Simulation summary

Experiment gives NbBr5 (phase not stated) a formation enthalpy of -556.1 kJ/mol, or -0.9606 eV/atom (298 K). r2SCAN-L predicts that NbBr5 (P-1) has an E_form of -1.00 eV per atom.